{"formula": "AlGa2In2Sb5(100) surface", "sg": "No. 119", "case": "6.7 Å film", "xc": "HSE12s", "ionization energy [eV]": 4.96}